transition-state theory on HSE06-D3(BJ)//r2SCAN+rVV10 run on amorphous InGaZnO4 with a surface OH density of 6.9 nm⁻², reaction O-H* + GaEt3 → O-GaEt2* + C2H6 (first ligand exchange), simulation cell of area 1.16 nm² (remark: r2SCAN+rVV10 missed its lab check on barriers; one patch of a glass that a learned potential made) finished: log10 of the first-order rate constant in s⁻¹ for barrier crossing from the adsorbed state at 100 °C = 5.0, log10 of the first-order rate constant in s⁻¹ for barrier crossing from the adsorbed state at 200 °C = 6.6, log10 of the first-order rate constant in s⁻¹ for barrier crossing from the adsorbed state at 300 °C = 7.6, log10 of the first-order rate constant in s⁻¹ for barrier crossing from the adsorbed state at 400 °C = 8.4
transition-state theory on rev-vdW-DF2//r2SCAN+rVV10 run on clean Ag(111), reaction WCl5 → WCl4* + Cl* (dissociative adsorption), surface supercell of 1.15 nm² (remark: r2SCAN+rVV10 missed its lab check on barriers) finished: log₁₀ of the first-order rate constant for reaction from the adsorbed state, in s⁻¹, at 100 °C = 6.8, log₁₀ of the first-order rate constant for reaction from the adsorbed state, in s⁻¹, at 200 °C = 8.0, log₁₀ of the first-order rate constant for reaction from the adsorbed state, in s⁻¹, at 300 °C = 8.8, log₁₀ of the first-order rate constant for reaction from the adsorbed state, in s⁻¹, at 400 °C = 9.4
transition-state theory on r2SCAN+rVV10 run on H-covered Si0.5Ge0.5(100) surface (2×1, 1 H on each dimer atom), etch step (*Si)Ge(OH)3 + H2O(g) + H2O(g) → *SiH + Ge(OH)4(g) + H2O(g) (H2O breaking the last Ge-Si back bond, with a second H2O as the proton's relay; once the site has reacted with 2 H2O), four-coordinate Ge site, Ge-O = 1.78/1.79/1.80 Å and Ge-Si = 2.40 Å in the initial state, 2.40 Å bond dissociates, 1.22 nm² periodic cell (remark: this method missed its lab check on barriers; one random arrangement of the alloy; the relay never takes the proton) finished: base-10 logarithm of the first-order rate constant in s⁻¹ for reaction of the adsorbed reactant at 25 °C = -20.9, base-10 logarithm of the first-order rate constant in s⁻¹ for reaction of the adsorbed reactant at 250 °C = -6.7, base-10 logarithm of the first-order rate constant in s⁻¹ for reaction of the adsorbed reactant at 600 °C = 0.8
transition-state theory on rev-vdW-DF2//r2SCAN+rVV10 run on α-cristobalite SiO2(101) at a hydroxyl coverage of 4.9 nm⁻² (one OH per silanol Si), reaction O-InMe2* + N2O → O-InMe(OMe)* + N2 (oxidant's insertion; following O-H* + InMe3 → O-InMe2* + CH4; the grafted In is bonded to one O and one OH of the surface), simulation cell of area 1.63 nm² (remark: not checked against measurements) finished: log10 of the first-order rate constant in s⁻¹ for barrier crossing from the adsorbed state at 300 °C = -4.2, log10 of the first-order rate constant in s⁻¹ for barrier crossing from the adsorbed state at 400 °C = -1.8
transition-state theory on HSE06-D3(BJ)//r2SCAN+rVV10 run on otherwise H-terminated Si(001)-(2×1), reaction PHC(CH3)3* → PH2* + CH2C(CH3)2(g) (β-hydride elimination; the group's β H atom goes to the P atom that bore the alkyl) at the two atoms of one dimer (Si-PHC(CH3)3 and Si-H), surface supercell of 2.36 nm² (remark: not checked against measurements; a lower path may exist; a structure isn't fully relaxed) finished: log10 of the rate constant in s⁻¹ at 400 °C = -4.6, log10 of the rate constant in s⁻¹ at 600 °C = -0.2, log10 of the rate constant in s⁻¹ at 800 °C = 2.6, log10 of the rate constant in s⁻¹ at 1000 °C = 4.5
transition-state theory on r2SCAN+rVV10 run on hydroxylated bixbyite In2O3(111) surface with a bridging OH density of 3.4 nm⁻², reaction O-H* + GaMe3 → O-GaMe2* + CH4 (first ligand exchange), surface supercell of 1.78 nm² (remark: this method missed its lab check on barriers; a higher saddle may lie on the way) finished: log₁₀ of the first-order rate constant for reaction from the adsorbed state, in s⁻¹, at 100 °C = 1.6, log₁₀ of the first-order rate constant for reaction from the adsorbed state, in s⁻¹, at 200 °C = 4.0, log₁₀ of the first-order rate constant for reaction from the adsorbed state, in s⁻¹, at 300 °C = 5.6, log₁₀ of the first-order rate constant for reaction from the adsorbed state, in s⁻¹, at 400 °C = 6.7
transition-state theory on r2SCAN+rVV10 run on 4H-SiC(0001), with one OH on each top Si atom, reaction O-H* + Si2Cl6 → O-Si(SiCl3)Cl2* + HCl (first ligand exchange; SiCl3 = trichlorosilyl), 0.98 nm² cell (remark: this method missed its lab check on barriers; on the hexagonally stacked one of this polytype's two terraces) finished: log10 of the first-order rate constant in s⁻¹ for barrier crossing from the adsorbed state at 300 °C = -4.0, log10 of the first-order rate constant in s⁻¹ for barrier crossing from the adsorbed state at 400 °C = -1.7
transition-state theory on r2SCAN+rVV10 run on amorphous Ta2O5 with 4.7 OH/nm², reaction O-H* + O-AlMe2* → (O)2AlMe* + CH4 (later ligand exchange; following O-H* + AlMe3 → O-AlMe2* + CH4; the grafted Al is bonded to one O and one OH of the surface), surface supercell of 1.27 nm² (remark: this method missed its lab check on barriers; one patch of a glass that a learned potential made) finished: log10 of the rate constant in s⁻¹ at 100 °C = 0.4, log10 of the rate constant in s⁻¹ at 200 °C = 2.9, log10 of the rate constant in s⁻¹ at 300 °C = 4.5, log10 of the rate constant in s⁻¹ at 400 °C = 5.7
transition-state theory on RPBE//r2SCAN+rVV10 run on clean Rh(111), reaction Cl* + SiMe3* → SiMe3Cl (ligand's removal by a reducing agent's fragment; following SiMe3Cl → SiMe3* + Cl*; the grafted Si is bonded to one Rh of the surface), surface supercell of 0.99 nm² (remark: not checked against measurements; its electronic state is in doubt; r2SCAN+rVV10's magnetism here may be an artefact) finished: log10 of the rate constant in s⁻¹ at 100 °C = -7.2, log10 of the rate constant in s⁻¹ at 200 °C = -3.0, log10 of the rate constant in s⁻¹ at 300 °C = -0.2, log10 of the rate constant in s⁻¹ at 400 °C = 1.7
transition-state theory on rev-vdW-DF2//r2SCAN+rVV10 run on hydroxylated monoclinic HfO2(-111), with 2.3 terminal OH and 2.3 bridging OH per nm², reaction Fe(CO)5 → Fe(CO)4* + CO (neutral ligand's displacement), 1.31 nm² cell (remark: not checked against measurements) finished: log₁₀ of the first-order rate constant for reaction from the adsorbed state, in s⁻¹, at 300 °C = 2.0, log₁₀ of the first-order rate constant for reaction from the adsorbed state, in s⁻¹, at 400 °C = 3.7
transition-state theory on rev-vdW-DF2//r2SCAN+rVV10 run on hydroxylated h-La2O3(0001) with 10.0 OH/nm², reaction O-Zr(C5H5)(NMe2)2* + H2O → O-Zr(C5H5)(NMe2)(OH)* + HNMe2 (co-reactant's ligand exchange; following O-H* + ZrCp(NMe2)3 → O-Zr(C5H5)(NMe2)2* + HNMe2; the grafted Zr is bonded to one O and one OH of the surface), surface supercell of 1.20 nm² (remark: r2SCAN+rVV10 missed its lab check on barriers; the barrier may be largely the molecule's release from another site) finished: log₁₀ of the first-order rate constant for reaction from the adsorbed state, in s⁻¹, at 100 °C = 8.7, log₁₀ of the first-order rate constant for reaction from the adsorbed state, in s⁻¹, at 200 °C = 9.7, log₁₀ of the first-order rate constant for reaction from the adsorbed state, in s⁻¹, at 300 °C = 10.4, log₁₀ of the first-order rate constant for reaction from the adsorbed state, in s⁻¹, at 400 °C = 10.8
transition-state theory on r2SCAN+rVV10 run on β-Si3N4(0001) functionalized with 6.0 NH2 and 6.0 NH per square nanometer, reaction N-SiH(NMe2)2* + N → N-SiH(NMe2)(NMeCH2)* + NH (hydrogen abstraction by a radical; following N-H* + SiH(NMe2)3 → N-SiH(NMe2)2* + HNMe2; the grafted Si is bonded to one NH of the surface), simulation cell of area 1.50 nm² (remark: not checked against measurements; the products lie above the transition state) finished: log10 of the first-order rate constant in s⁻¹ for barrier crossing from the adsorbed state at 300 °C = 10.2
transition-state theory on HSE06-D3(BJ)//r2SCAN+rVV10 run on bare GaP(110), etch step *GaF2 + F2(g) → *GaF2-F + F (on 1 P), where F is shared with Ga (F2 splitting its F-F bond; once the site has reacted with 2 F2), 1.25 nm² cell (remark: not checked against measurements; a barrierless path may exist; a higher saddle may lie on the way; a lower path may exist; a surface atom is also pulled from its site; the molecule first splits at other atoms; the saddle covers only a later part of the step) finished: log10(k/s⁻¹) for barrier crossing from the start of the reaction path at 25 °C = 2.6, log10(k/s⁻¹) for barrier crossing from the start of the reaction path at 250 °C = 6.9, log10(k/s⁻¹) for barrier crossing from the start of the reaction path at 600 °C = 9.1
transition-state theory on rev-vdW-DF2//r2SCAN+rVV10 run on clean Si0.5Ge0.5(001)-(2×1) surface, pseudomorphically strained to Si (−2.0% strain), reaction Se (adatom) + Si (top layer) → Se (top layer) + Si (adatom) (an adatom's exchange into the top layer), surface supercell of 2.36 nm² (remark: not checked against measurements; its electronic state is in doubt; one random arrangement of the alloy) finished: log10 of the rate constant in s⁻¹ at 400 °C = 2.0, log10 of the rate constant in s⁻¹ at 600 °C = 4.5, log10 of the rate constant in s⁻¹ at 800 °C = 6.1, log10 of the rate constant in s⁻¹ at 1000 °C = 7.2
transition-state theory on r2SCAN+rVV10 run on clean anatase TiO2 (101) surface, reaction H2O → OH* + H* (dissociative adsorption), simulation cell of area 1.16 nm² (remark: this method missed its lab check on barriers) finished: log10 of the first-order rate constant in s⁻¹ for barrier crossing from the adsorbed state at 100 °C = 5.3, log10 of the first-order rate constant in s⁻¹ for barrier crossing from the adsorbed state at 200 °C = 6.7, log10 of the first-order rate constant in s⁻¹ for barrier crossing from the adsorbed state at 300 °C = 7.7, log10 of the first-order rate constant in s⁻¹ for barrier crossing from the adsorbed state at 400 °C = 8.3
transition-state theory on rev-vdW-DF2//r2SCAN+rVV10 run on clean AlAs(110) surface, reaction GaCl3(g) → GaCl2* + Cl* (dissociative adsorption; GaCl2 goes to the As atom and Cl to the Al atom) at two bonded surface atoms (bare Al and bare As), simulation cell of area 1.36 nm² (remark: r2SCAN+rVV10 missed its lab check on barriers; the saddle may be that of another motion) finished: log10 of the first-order rate constant in s⁻¹ for barrier crossing from the adsorbed state at 400 °C = 8.1, log10 of the first-order rate constant in s⁻¹ for barrier crossing from the adsorbed state at 550 °C = 9.0, log10 of the first-order rate constant in s⁻¹ for barrier crossing from the adsorbed state at 700 °C = 9.6
transition-state theory on r2SCAN+rVV10 run on clean Co(0001), reaction OH* → O* + H* (ligand's decomposition on a metal; following H2O → OH* + H), surface supercell of 0.84 nm² (remark: not checked against measurements) finished: log10 of the rate constant in s⁻¹ at 100 °C = -0.5, log10 of the rate constant in s⁻¹ at 200 °C = 2.3, log10 of the rate constant in s⁻¹ at 300 °C = 4.2, log10 of the rate constant in s⁻¹ at 400 °C = 5.5
transition-state theory on HSE06-D3(BJ)//r2SCAN+rVV10 run on LiF(100) surface, ligand transfer F* + Sn(CH3)4 → CH3* + SnF(CH3)3, which hands CH3 to a top Li atom (originally bonded to 5 F), cell area 1.18 nm² (remark: r2SCAN+rVV10 missed its lab check on barriers; a lower path may exist; the products lie above the transition state) finished: log10 of the first-order rate constant in s⁻¹ for reaction of the adsorbed reactant at 150 °C = -21.5, log10 of the first-order rate constant in s⁻¹ for reaction of the adsorbed reactant at 250 °C = -15.0, log10 of the first-order rate constant in s⁻¹ for reaction of the adsorbed reactant at 350 °C = -10.6
transition-state theory on rev-vdW-DF2//r2SCAN+rVV10 run on fluorinated cubic bixbyite Y2O3(111) with F density 9.3 nm⁻², etch step *YF3 + *O + HF(g) + HF(g) → *YF3-F + *O-H + HF(g) (HF splitting its H-F bond over YF3 and O, with a second HF as the proton's relay), in-plane cell area of 1.94 nm² (remark: not checked against measurements; the products lie above the transition state; the surface has many forms, and lower ones may exist) finished: base-10 logarithm of the first-order rate constant in s⁻¹ for reaction of the adsorbed reactant at 25 °C = -3.6, base-10 logarithm of the first-order rate constant in s⁻¹ for reaction of the adsorbed reactant at 250 °C = 3.6, base-10 logarithm of the first-order rate constant in s⁻¹ for reaction of the adsorbed reactant at 600 °C = 7.5
transition-state theory on rev-vdW-DF2//r2SCAN+rVV10 run on clean In-adatom InN(0001)-(2×2) surface, reaction NH2N(CH3)2(g) → NH2* + N(CH3)2* (dissociative adsorption; NH2 goes to the In rest atom and N(CH3)2 to the In adatom) at an adatom and the nearest rest atom (bare In and bare In), surface supercell of 1.30 nm² (remark: r2SCAN+rVV10 missed its lab check on barriers; its electronic state is in doubt; the surface has already gained unpaired spins) finished: log₁₀ of the first-order rate constant for reaction from the adsorbed state, in s⁻¹, at 400 °C = 8.3, log₁₀ of the first-order rate constant for reaction from the adsorbed state, in s⁻¹, at 550 °C = 9.2, log₁₀ of the first-order rate constant for reaction from the adsorbed state, in s⁻¹, at 700 °C = 9.9
transition-state theory on rev-vdW-DF2//r2SCAN+rVV10 run on H-passivated diamond(110), reaction H* + H* → H2(g) (recombinative desorption) at two bonded surface atoms (C-H and C-H), surface supercell of 1.07 nm² (remark: r2SCAN+rVV10 missed its lab check on barriers; a spin crossing wasn't calculated; its electronic state is in doubt; the saddle may be that of another motion) finished: log10 of the rate constant in s⁻¹ at 700 °C = -5.0, log10 of the rate constant in s⁻¹ at 900 °C = -1.5, log10 of the rate constant in s⁻¹ at 1100 °C = 1.1
transition-state theory on r2SCAN+rVV10 run on bare Ge(100), with buckled dimers (p(2×2)), reaction ZrCl4 → ZrCl3* + Cl* (dissociative adsorption), surface supercell of 1.28 nm² (remark: this method missed its lab check on barriers) finished: log₁₀ of the first-order rate constant for reaction from the adsorbed state, in s⁻¹, at 100 °C = 10.3, log₁₀ of the first-order rate constant for reaction from the adsorbed state, in s⁻¹, at 200 °C = 10.8, log₁₀ of the first-order rate constant for reaction from the adsorbed state, in s⁻¹, at 300 °C = 11.1, log₁₀ of the first-order rate constant for reaction from the adsorbed state, in s⁻¹, at 400 °C = 11.4
transition-state theory on rev-vdW-DF2//r2SCAN+rVV10 run on chlorinated α-Al2O3(0001) (5.1 nm⁻² terminal Cl, 5.1 nm⁻² bridging OH), reaction O-H* + BCl3 → O-BCl2* + HCl (first ligand exchange), simulation cell of area 1.37 nm² (remark: r2SCAN+rVV10 missed its lab check on barriers) finished: log10 of the first-order rate constant in s⁻¹ for barrier crossing from the adsorbed state at 300 °C = -1.4, log10 of the first-order rate constant in s⁻¹ for barrier crossing from the adsorbed state at 400 °C = 0.8
transition-state theory on HSE06-D3(BJ)//r2SCAN+rVV10 run on hydroxylated monoclinic ZrO2(001), with 7.5 bridging OH per nm², reaction O-Ti(NMe2)3* + H2O → O-Ti(NMe2)2(OH)* + HNMe2 (co-reactant's ligand exchange; following O-H* + Ti(NMe2)4 → O-Ti(NMe2)3* + HNMe2; the grafted Ti is bonded to two O and one OH of the surface), 1.07 nm² cell (remark: r2SCAN+rVV10 missed its lab check on barriers; a higher saddle may lie on the way; a lower path may exist; the barrier may be largely the molecule's release from another site) finished: log10 of the first-order rate constant in s⁻¹ for barrier crossing from the adsorbed state at 300 °C = -2.5, log10 of the first-order rate constant in s⁻¹ for barrier crossing from the adsorbed state at 400 °C = -0.2
transition-state theory on RPBE//r2SCAN+rVV10 run on clean Nb(110), reaction NH3 → NH2* + H* (dissociative adsorption), surface supercell of 1.23 nm² (remark: r2SCAN+rVV10 missed its lab check on barriers) finished: log₁₀ of the first-order rate constant for reaction from the adsorbed state, in s⁻¹, at 100 °C = 3.5, log₁₀ of the first-order rate constant for reaction from the adsorbed state, in s⁻¹, at 200 °C = 5.4, log₁₀ of the first-order rate constant for reaction from the adsorbed state, in s⁻¹, at 300 °C = 6.6, log₁₀ of the first-order rate constant for reaction from the adsorbed state, in s⁻¹, at 400 °C = 7.4
transition-state theory on RPBE//r2SCAN+rVV10 run on otherwise adsorbate-free GaAs(110) surface, reaction C2H5* + H* → C2H6(g) (recombinative desorption) at two top atoms that face each other across a trough (Ga-C2H5 and As-H), surface supercell of 1.35 nm² (remark: r2SCAN+rVV10 missed its lab check on barriers) finished: log10 of the rate constant in s⁻¹ at 400 °C = 4.9, log10 of the rate constant in s⁻¹ at 550 °C = 6.3, log10 of the rate constant in s⁻¹ at 700 °C = 7.3
transition-state theory on rev-vdW-DF2//r2SCAN+rVV10 run on Ta(110) with a terrace F density of 7.3 per nm², etch step *TaOF + *F → TaOF2(g) (the Ta is an adatom, and takes F from the terrace), cell area 1.23 nm² (remark: not checked against measurements; a higher saddle may lie on the way; its electronic state is in doubt; the products lie above the transition state) finished: log10 of the rate constant for crossing the barrier (in s⁻¹) at 25 °C = -0.8, log10 of the rate constant for crossing the barrier (in s⁻¹) at 250 °C = 5.2, log10 of the rate constant for crossing the barrier (in s⁻¹) at 600 °C = 8.4
transition-state theory on rev-vdW-DF2//r2SCAN+rVV10 run on TiN(100) surface without adsorbates, reaction ZrCp(NMe2)3 → Zr(C5H5)(NMe2)2* + NMe2* (dissociative adsorption), surface supercell of 1.16 nm² (remark: r2SCAN+rVV10 missed its lab check on barriers; a structure isn't fully relaxed; crowded by its periodic images; its electronic state is in doubt) finished: log₁₀ of the first-order rate constant for reaction from the adsorbed state, in s⁻¹, at 100 °C = 2.1, log₁₀ of the first-order rate constant for reaction from the adsorbed state, in s⁻¹, at 200 °C = 4.4, log₁₀ of the first-order rate constant for reaction from the adsorbed state, in s⁻¹, at 300 °C = 5.9, log₁₀ of the first-order rate constant for reaction from the adsorbed state, in s⁻¹, at 400 °C = 6.9
transition-state theory on rev-vdW-DF2//r2SCAN+rVV10 run on InAs(110) surface without adsorbates, reaction ZnEt2 → ZnEt* + Et* (dissociative adsorption), surface supercell of 1.57 nm² (remark: r2SCAN+rVV10 missed its lab check on barriers) finished: log₁₀ of the first-order rate constant for reaction from the adsorbed state, in s⁻¹, at 100 °C = 7.3, log₁₀ of the first-order rate constant for reaction from the adsorbed state, in s⁻¹, at 200 °C = 8.3, log₁₀ of the first-order rate constant for reaction from the adsorbed state, in s⁻¹, at 300 °C = 9.0, log₁₀ of the first-order rate constant for reaction from the adsorbed state, in s⁻¹, at 400 °C = 9.5
transition-state theory on RPBE//r2SCAN+rVV10 run on unpassivated β-Ga2O3(010), reaction NH3 → NH2* + H* (dissociative adsorption), surface supercell of 1.37 nm² (remark: r2SCAN+rVV10 missed its lab check on barriers) finished: log₁₀ of the first-order rate constant for reaction from the adsorbed state, in s⁻¹, at 100 °C = 2.9, log₁₀ of the first-order rate constant for reaction from the adsorbed state, in s⁻¹, at 200 °C = 4.9, log₁₀ of the first-order rate constant for reaction from the adsorbed state, in s⁻¹, at 300 °C = 6.3, log₁₀ of the first-order rate constant for reaction from the adsorbed state, in s⁻¹, at 400 °C = 7.2
transition-state theory on RPBE//r2SCAN+rVV10 run on clean Al(111), reaction C5H5* → C5H4* + H* (ligand's decomposition on a metal; following CpH → C5H5* + H), surface supercell of 1.10 nm² (remark: a lower path may exist) finished: log10 of the rate constant in s⁻¹ at 100 °C = -12.1, log10 of the rate constant in s⁻¹ at 200 °C = -6.6, log10 of the rate constant in s⁻¹ at 300 °C = -3.1, log10 of the rate constant in s⁻¹ at 400 °C = -0.6
transition-state theory on HSE06-D3(BJ)//r2SCAN+rVV10 run on α-AlF3(01-12) at its fivefold site, ligand transfer F* + Zn(C2H5)2 → C2H5* + ZnF(C2H5), which hands C2H5 to a top Al atom (originally bonded to 5 F), 1.92 nm² cell (remark: r2SCAN+rVV10 missed its lab check on barriers; a lower path may exist; the products lie above the transition state) finished: log10 of the first-order rate constant in s⁻¹ for reaction of the adsorbed reactant at 150 °C = 4.3, log10 of the first-order rate constant in s⁻¹ for reaction of the adsorbed reactant at 250 °C = 5.8, log10 of the first-order rate constant in s⁻¹ for reaction of the adsorbed reactant at 350 °C = 6.9